- amorphous InGaO_x (In/Ga = 1/1), O atom (bonded to 1 In and 2 Ga; 3.30 Å from the defect) at an O vacancy with one H 2.5 Å away (charge -1; as H on metal; the missing O was bonded to 3 In; the metals nearest to the vacant site are In at 1.6 Å, In at 1.9 Å, In at 2.2 Å, Ga at 3.2 Å and In at 3.5 Å): r2SCAN (remark: such values missed their lab check; a learned potential made the glass; metals trap two of the electrons, and in HSE06 such forms are almost never as stable as charge +1) C_Q(¹⁷O) 6.21 MHz, electric-field-gradient (EFG) asymmetry η 0.21
- amorphous phase of In-Ga-Zn-O with 2:3:1 cation stoichiometry, O atom (bonded to 1 In and 3 Ga at 1.88 to 2.30 Å), sample 3, generated by quenching, no defect introduced: LAK on r2SCAN geometries (remark: such values missed their lab check; a learned potential made the glass) C_Q(¹⁷O) 2.86 MHz
- amorphous Ga2O3, O atom (bonded to 3 Ga at 1.83 to 1.91 Å) (the 2nd highest in coupling of 5 such), defect-free, quenched sample 5: LAK on r2SCAN geometries (remark: such values missed their lab check; a learned potential made the glass) C_Q(¹⁷O) 5.77 MHz
- amorphous phase of In-Ga-Zn-O with 10:1:1 cation stoichiometry, O atom (bonded to 2 In, 1 Ga and 1 Zn; 3.51 Å from the defect) at interstitial H (charge -1; as a hydroxyl; nearest metals Ga at 2.4 Å, In at 2.6 Å, In at 2.7 Å, In at 2.7 Å and In at 3.2 Å): LAK on r2SCAN geometries (remark: such values missed their lab check; a learned potential made the glass; metals trap two of the electrons, and in HSE06 such forms are almost never as stable as charge +1; includes a lasting rearrangement of the glass) C_Q(¹⁷O) 2.33 MHz
- amorphous InZnO_x (In/Zn = 2/1), O atom (neighbours Zn at 2.06 Å (which has 4 O), In at 2.12 Å (5 O), In at 2.16 Å (5 O), In at 2.52 Å (6 O); 1.9 Å from the defect) at an O vacancy (charge +2; the missing O was bonded to 3 In; nearest metals In at 1.9 Å, In at 2.2 Å, In at 2.5 Å, In at 3.0 Å and In at 3.2 Å): r2SCAN (remark: such values missed their lab check; a learned potential made the glass) C_Q(¹⁷O) -2.23 MHz, electric-field-gradient (EFG) asymmetry η 0.33
- amorphous InGaO_x (In/Ga = 1/5), O atom (bonded to 1 In and 2 Ga; 3.51 Å from the defect) at interstitial H (charge +1; as a hydroxyl; nearest metals Ga at 2.3 Å, Ga at 2.6 Å, Ga at 2.8 Å, Ga at 2.8 Å and Ga at 2.8 Å): r2SCAN (remark: such values missed their lab check; a learned potential made the glass) C_Q(¹⁷O) 6.22 MHz, electric-field-gradient (EFG) asymmetry η 0.48
- amorphous In-Ga-Zn oxide (In:Ga:Zn = 3:2:1), O atom (bonded to 4 In; 3.83 Å from the defect) at interstitial H (charge -1; as a hydroxyl; nearest metals Ga at 2.3 Å, In at 2.3 Å, In at 2.6 Å, In at 2.9 Å and Ga at 2.9 Å): HSE06 on r2SCAN geometries (remark: such values missed their lab check; a learned potential made the glass; it may ionize in a larger cell; metals trap two of the electrons, and in HSE06 such forms are almost never as stable as charge +1) C_Q(¹⁷O) -2.21 MHz
- amorphous In-Ga-Zn oxide (In:Ga:Zn = 1:1:2), O atom (bonded to 1 In, 1 Ga and 1 Zn; 2.44 Å from the defect) at an O vacancy with one H 2.1 Å away (charge -1; as H on metal; the missing O was bonded to 2 Ga and 1 Zn; the metals nearest to the vacant site are Ga at 1.4 Å, Ga at 1.4 Å, Zn at 2.1 Å, In at 3.1 Å and Zn at 3.1 Å): LAK on r2SCAN geometries (remark: such values missed their lab check; a learned potential made the glass; metals trap two of the electrons, and in HSE06 such forms are almost never as stable as charge +1) C_Q(¹⁷O) 4.85 MHz
- amorphous GaZnO_x (Ga/Zn = 5/1), O atom (bonded to 2 Ga and 1 Zn at 1.84 to 2.02 Å), sample 8, generated by quenching, no defect introduced: r2SCAN with semicore states (remark: such values missed their lab check; a learned potential made the glass) C_Q(¹⁷O) 4.96 MHz
- amorphous InGaZnO4, O atom (bonded to 1 Ga and 3 Zn; 3.75 Å from the defect) at an O vacancy with one H 2.7 Å away (charge -1; as H on metal; the missing O was bonded to 1 In and 3 Zn; the metals nearest to the vacant site are In at 1.4 Å, Zn at 2.2 Å, Zn at 2.4 Å, Zn at 3.0 Å and In at 3.2 Å): HSE06 on r2SCAN geometries (remark: such values missed their lab check; a learned potential made the glass; metals trap two of the electrons, and in HSE06 such forms are almost never as stable as charge +1; includes a lasting rearrangement of the glass; the sign means little, as η is near 1) C_Q(¹⁷O) 3.60 MHz
- amorphous InZnO_x (In/Zn = 5/1), O atom (bonded to 3 In and 1 Zn; 3.21 Å from the defect) at interstitial H (charge +1; as a hydroxyl; nearest metals Zn at 2.5 Å, In at 2.6 Å, In at 2.6 Å, In at 3.0 Å and Zn at 3.2 Å): HSE06 on r2SCAN geometries (remark: such values missed their lab check; a learned potential made the glass) C_Q(¹⁷O) 2.39 MHz
- amorphous Ga-Zn oxide (Ga:Zn = 1:2), O atom (bonded to 1 Ga and 3 Zn at 1.91 to 2.04 Å), defect-free, quenched sample 5: LAK on r2SCAN geometries (remark: such values missed their lab check; a learned potential made the glass) C_Q(¹⁷O) -1.75 MHz
- amorphous phase of In-Ga-Zn-O with 5:1:6 cation stoichiometry, O atom (bonded to 3 In and 1 Zn; 3.84 Å from the defect) at interstitial H (charge +1; as a hydroxyl; nearest metals Ga at 2.4 Å, In at 2.6 Å, Zn at 2.9 Å, In at 3.1 Å and In at 3.2 Å): HSE06 on r2SCAN geometries (remark: such values missed their lab check; a learned potential made the glass) C_Q(¹⁷O) -3.44 MHz
- amorphous phase of In-Ga-Zn-O with 3:1:1 cation stoichiometry, O atom (bonded to 2 In and 1 Ga; 2.86 Å from the defect) at an O vacancy (charge +2; the missing O was bonded to 3 In and 1 Zn; nearest metals Zn at 2.1 Å, In at 2.3 Å, In at 2.4 Å, In at 2.6 Å and Ga at 3.8 Å): r2SCAN (remark: such values missed their lab check; a learned potential made the glass) C_Q(¹⁷O) 6.43 MHz, electric-field-gradient (EFG) asymmetry η 0.46
- amorphous In-Zn oxide (In:Zn = 1:1), O atom (bonded to 1 In and 2 Zn; 2.76 Å from the defect) at interstitial H (charge +1; as a hydroxyl; nearest metals Zn at 2.3 Å, Zn at 2.3 Å, Zn at 2.6 Å, Zn at 2.9 Å and In at 3.0 Å): r2SCAN (remark: such values missed their lab check; a learned potential made the glass) C_Q(¹⁷O) 4.91 MHz, electric-field-gradient (EFG) asymmetry η 0.51
- amorphous InZnO_x (In/Zn = 1/2), O atom (of a hydroxyl; neighbours Zn at 1.93 Å (which has 4 O), Zn at 2.00 Å (5 O); H at 0.962 Å; 0.96 Å from the defect) at interstitial H (charge -1; as a hydroxyl; nearest metals Zn at 2.4 Å, Zn at 2.5 Å, In at 2.9 Å, Zn at 3.0 Å and In at 3.1 Å): HSE06 on r2SCAN geometries (remark: such values missed their lab check; a learned potential made the glass; it may ionize in a larger cell; metals trap two of the electrons, and in HSE06 such forms are almost never as stable as charge +1; includes a lasting rearrangement of the glass) C_Q(¹⁷O) -7.56 MHz, electric-field-gradient (EFG) asymmetry η 0.28
- amorphous phase of In-Ga-Zn-O with 2:1:3 cation stoichiometry, O atom (bonded to 2 In and 1 Ga; 2.72 Å from the defect) at interstitial H (charge -1; as a hydroxyl; nearest metals In at 2.3 Å, In at 2.5 Å, Zn at 2.5 Å, Zn at 2.6 Å and Zn at 2.7 Å): HSE06 on r2SCAN geometries (remark: such values missed their lab check; a learned potential made the glass; metals trap two of the electrons, and in HSE06 such forms are almost never as stable as charge +1) C_Q(¹⁷O) 4.56 MHz
- amorphous GaZnO_x (Ga/Zn = 2/1), O atom (bonded to 2 Ga and 1 Zn; 3.57 Å from the defect) at an O vacancy (charge +2; the missing O was bonded to 3 Ga; nearest metals Ga at 1.9 Å, Ga at 1.9 Å, Ga at 2.1 Å, Ga at 3.2 Å and Zn at 3.5 Å): HSE06 on r2SCAN geometries (remark: such values missed their lab check; a learned potential made the glass; includes a lasting rearrangement of the glass) C_Q(¹⁷O) 5.26 MHz
- amorphous phase of In-Ga-Zn-O with 1:1:4 cation stoichiometry, O atom (bonded to 4 Zn; 3.55 Å from the defect) at an O vacancy (charge +2; the missing O was bonded to 1 Ga and 2 Zn; nearest metals Zn at 2.1 Å, Zn at 2.3 Å, Ga at 2.9 Å, Zn at 3.1 Å and Zn at 3.2 Å): LAK on r2SCAN geometries (remark: such values missed their lab check; a learned potential made the glass) C_Q(¹⁷O) 1.11 MHz
- amorphous In-Ga-Zn oxide (In:Ga:Zn = 1:3:2), O atom (bonded to 1 In, 1 Ga and 2 Zn; 3.71 Å from the defect) at an O vacancy holding two H (charge +2; as one H on metal and a hydroxyl; the missing O was bonded to 1 Ga and 3 Zn; nearest metals Zn at 1.8 Å, Zn at 1.9 Å, Ga at 2.2 Å, Zn at 2.9 Å and Ga at 3.3 Å): r2SCAN (remark: such values missed their lab check; a learned potential made the glass) C_Q(¹⁷O) 2.36 MHz, electric-field-gradient (EFG) asymmetry η 0.77
- amorphous GaZnO_x (Ga/Zn = 1/5), O atom (bonded to 1 Ga and 3 Zn at 1.87 to 2.15 Å), sample 5, generated by quenching, no defect introduced: LAK on r2SCAN geometries (remark: such values missed their lab check; a learned potential made the glass) C_Q(¹⁷O) 2.88 MHz
- amorphous phase of In-Ga-Zn-O with 1:4:1 cation stoichiometry, O atom (bonded to 3 Ga; 3.33 Å from the defect) at an O vacancy (charge +2; the missing O was bonded to 1 In and 2 Ga; nearest metals Ga at 2.6 Å, In at 2.6 Å, Ga at 2.8 Å, Ga at 3.0 Å and Ga at 3.2 Å): HSE06 on r2SCAN geometries (remark: such values missed their lab check; a learned potential made the glass) C_Q(¹⁷O) 4.40 MHz
- amorphous InGaO_x (In/Ga = 2/1), O atom (bonded to 1 In and 2 Ga; 2.59 Å from the defect) at interstitial H (charge -1; as H on metal; nearest metals In at 1.8 Å, In at 2.3 Å, Ga at 2.5 Å, In at 3.2 Å and Ga at 3.5 Å): HSE06 on r2SCAN geometries (remark: such values missed their lab check; a learned potential made the glass; usually not the lowest form at this charge) C_Q(¹⁷O) 5.61 MHz
- amorphous Ga-Zn oxide (Ga:Zn = 1:1), O atom (bonded to 1 Ga and 2 Zn at 1.80 to 1.96 Å) (the higher in coupling of 2 such), defect-free, quenched sample 7: LAK on r2SCAN geometries (remark: such values missed their lab check; a learned potential made the glass) C_Q(¹⁷O) 5.26 MHz